Computed values

Ge2HfO8Pb in Cmm2 by mBEEF (remark: doubtful: it includes the strain energy of another functional's geometry) -> heat of formation -2.04 eV atom⁻¹
ordered Hf0.5Ti0.5S3 in Pm by N12 (remark: doubtful: it includes the strain energy of another functional's geometry) -> mixing energy relative to HfS3 and TiS3 in the P21/m structure 10.18 meV per atom
CdSSe5Zn5 in Pm, fixed MgZn5SSe5 cell by HSE06 -> calculated lowest direct band-gap energy E_dir 2.355 eV
Ge3As4 in I-43d, on the lattice of Zr3As4 by LDA -> electronic density of states near the Fermi level (within about 0.4 eV) 0.336 states/eV per atom
Ni2YZn4 in I4/mmm by r2SCAN -> heat of formation -0.29 eV atom⁻¹
N4SiSn2 in P21/m by LDA -> mean atomic volume 13.9 Å^3/atom
ordered Ga0.8Al0.2P0.6As0.4 in R3m, +3% (10-10) biaxial strain by MACE-MPA-0+D3(BJ) (machine-learned potential) -> E(ε) − E(0) 17.83 meV per atom, average in-plane normal stress (+ tensile, − compressive) 4.353 GPa
TiTaWGa in F-43m, on the lattice of TiTaWAl by LDA (remark: doubtful: the average over energy may be far from the value at the Fermi level itself, and can even change the other way) -> electronic density of states near the Fermi level (within about 0.2 eV) 0.391 states/eV per atom
CdHg4Mg2S7 in R3m by HSE06 -> calculated lowest direct band-gap energy E_dir 1.117 eV
tetragonal AgCl2Cs by LDA+SOC -> calculated energy band gap 1.94 eV; vs experiment: AgCl2Cs (Cmcm): optical gap = 4.38 eV (powder, indirect, microcrystals grown with NaCl additive (Na/Ag = 0.5), Tauc plot)
CsF6LiSn in P312, fixed CsLiTiF6 cell by HSE06 -> calculated lowest direct band-gap energy E_dir 7.901 eV
As2B5Bi2Sb in R3m, +1% (0001) biaxial strain by r2SCAN -> lowest optical-branch frequency at the BZ center (negative for an imaginary mode) 51.69 cm^-1
ordered Ga0.5Al0.5BN2 in Amm2 by PBEsol -> calculated energy band gap 2.99 eV
HgPbS2 in P-4m2 by HSE06 -> lowest optical-branch frequency at the BZ center (negative for an imaginary mode) 25.43 cm^-1
C7Ge3Si4 in R3m by MACE-MPA-0 (machine-learned potential) -> mean atomic volume 11.3 Å^3/atom
MgAl2O4 in Cmcm by LDA -> calculated lowest direct band-gap energy E_dir 5.186 eV